Computed values

Al4AsN2Sb (space group No. 25), +2% biaxial strain in the (100) plane by PBEsol (remark: doubtful: the k-mesh, or the interpolation on it, may be too coarse) => energy relative to the unstrained structure 2.342 meV per atom, mean in-plane stress (negative in compression) 0.068 GPa
Ga6P2AsSb3 (space group P3m1), +2% biaxial strain in the (0001) plane, other dimensions held by LDA => energy relative to the unstrained structure 9.164 meV per atom, mean in-plane stress (negative in compression) 3.013 GPa
Ni5Cu (space group P-6m2), +1.5% biaxial strain in the (0001) plane, other dimensions held by SevenNet-l3i5 (machine-learned potential) => energy relative to the unstrained structure 6.287 meV per atom, mean in-plane stress (negative in compression) 5.920 GPa
AlPd6Ta (space group No. 123), +1% uniaxial strain along [001] by PET-OMat-S (machine-learned potential) => energy relative to the unstrained structure 0.648 meV per atom, uniaxial stress σ (positive in tension) 1.428 GPa
CuInS3Sr (space group No. 63), -1% uniaxial strain along [001] by r2SCAN => energy relative to the unstrained structure 0.524 meV per atom, uniaxial stress σ (positive in tension) -0.739 GPa
Bi2MgO6 (space group No. 136), -1.5% uniaxial strain along [110] by TM => energy relative to the unstrained structure 2.519 meV per atom, uniaxial stress σ (positive in tension) -3.755 GPa
P14SnZn (space group No. 62), -3% uniaxial strain along [010] by WC (remark: doubtful) => energy relative to the unstrained structure 9.001 meV per atom
TaAs2 (tantalum diarsenide) (space group No. 12), -3% uniaxial strain along [010] by r2SCAN => energy relative to the unstrained structure 10.99 meV per atom, uniaxial stress σ (positive in tension) -6.583 GPa
ZrPt4Au4 (space group I4/mmm), +1.5% shear strain between [100] and [001] by EAM (force field) => energy relative to the unstrained structure 0.390 meV per atom, σ_shear 0.497 GPa
GdMnRuGe2 (space group I-4m2), +2% biaxial strain in the (001) plane by PET-OMat-S (machine-learned potential) => energy relative to the unstrained structure 6.420 meV per atom, mean in-plane stress (negative in compression) 2.803 GPa
C13H11Br2N2Sb (space group No. 8), -1% biaxial strain in the (001) plane by PBEsol => energy relative to the unstrained structure 0.083 meV per atom, mean in-plane stress (negative in compression) -0.095 GPa
Bi3SbSeTe5 (space group No. 160), +2% biaxial strain in the (0001) plane by GFN1-xTB (tight binding) => energy relative to the unstrained structure 4.548 meV per atom, mean in-plane stress (negative in compression) 1.220 GPa
IrRhSi2 (space group No. 11), +1% biaxial strain in the (010) plane, other dimensions held by r2SCAN => energy relative to the unstrained structure 4.844 meV per atom, mean in-plane stress (negative in compression) 5.563 GPa
Au4Cu3In (space group No. 139), +1.6% uniaxial strain along [100] by PET-OMAD-S (machine-learned potential) => energy relative to the unstrained structure 0.559 meV per atom, uniaxial stress σ (positive in tension) 0.710 GPa
ZnO (space group P3m1), +3.6% biaxial strain in the (0001) plane, other dimensions held by rigid-ion Morse (force field) => energy relative to the unstrained structure 29.70 meV per atom, mean in-plane stress (negative in compression) 10.38 GPa
CsI2KO12Ti2 (space group No. 5), +1.6% biaxial strain in the (001) plane by PBEsol => energy relative to the unstrained structure 1.491 meV per atom, mean in-plane stress (negative in compression) 0.996 GPa
HgPb4Te5 (space group No. 139), -1% biaxial strain in the (001) plane by PET-MAD-S 1.6 (machine-learned potential) => energy relative to the unstrained structure 2.269 meV per atom, mean in-plane stress (negative in compression) -1.100 GPa
bismuth-IV, -3% uniaxial strain along [010], other dimensions held by HSE06 (remark: doubtful) => energy relative to the unstrained structure 5.763 meV per atom
S (sulfur) (space group No. 58), -3% biaxial strain in the (001) plane by rev-vdW-DF2 => energy relative to the unstrained structure 4.373 meV per atom, mean in-plane stress (negative in compression) -0.892 GPa
SiSe2 (silicon diselenide) (space group No. 14), -2% uniaxial strain along [010] by MACE-MPA-0 (machine-learned potential) => energy relative to the unstrained structure 0.683 meV per atom, uniaxial stress σ (positive in tension) -0.392 GPa
BCu2Pd6 (space group No. 225), +2% biaxial strain in the (001) plane by PBEsol (remark: doubtful) => energy relative to the unstrained structure 4.152 meV per atom
SC16 gallium arsenide (space group No. 205), +0.8% biaxial strain in the (001) plane by PBEsol => energy relative to the unstrained structure 1.046 meV per atom, mean in-plane stress (negative in compression) 1.046 GPa
perovskite rubidium calcium hydride, +1.6% biaxial strain in the (001) plane by r2SCAN => energy relative to the unstrained structure 1.506 meV per atom, mean in-plane stress (negative in compression) 0.928 GPa
ZnSbAs (space group P3m1), -4.5% biaxial strain in the (0001) plane by PET-OMAD-S (machine-learned potential) => energy relative to the unstrained structure 24.92 meV per atom, mean in-plane stress (negative in compression) -4.282 GPa
C2Ge2TaTi3 (space group No. 25), -0.8% uniaxial strain along [001] by PBEsol => energy relative to the unstrained structure 0.736 meV per atom, uniaxial stress σ (positive in tension) -1.936 GPa
IrRu (space group No. 164), -3% biaxial strain in the (0001) plane, other dimensions held by MACE-MPA-0 (machine-learned potential) => energy relative to the unstrained structure 87.30 meV per atom, mean in-plane stress (negative in compression) -35.74 GPa
Co3V (space group No. 194), -3% biaxial strain in the (0001) plane by PET-OMat-S (machine-learned potential) => energy relative to the unstrained structure 32.84 meV per atom, mean in-plane stress (negative in compression) -17.32 GPa
Nb (niobium) (space group No. 229), +0.8% biaxial strain in the (110) plane by MACE-MPA-0 (machine-learned potential) => energy relative to the unstrained structure 0.080 meV per atom, mean in-plane stress (negative in compression) 0.111 GPa
Cu5MgS5Se (space group No. 156), +1.5% biaxial strain in the (0001) plane by MACE-MPA-0 (machine-learned potential) => energy relative to the unstrained structure 3.169 meV per atom, mean in-plane stress (negative in compression) 1.752 GPa
C5H5NTe3 (space group No. 2), +2.4% biaxial strain in the (001) plane by rVV10 => energy relative to the unstrained structure 0.809 meV per atom, mean in-plane stress (negative in compression) 0.205 GPa
monoclinic tungsten(VI) oxide (space group No. 14), +1.5% shear strain between [010] and [001] by MACE-MPA-0 (machine-learned potential) (remark: doubtful: the cells may differ in a second way, such as a distortion that only some of them made, so their differences needn't come from the stated change) => energy relative to the unstrained structure 0.343 meV per atom
Pt7Al (space group Fm-3m), +2% uniaxial strain along [111] by MACE-MPA-0 (machine-learned potential) => energy relative to the unstrained structure 4.559 meV per atom, uniaxial stress σ (positive in tension) 4.706 GPa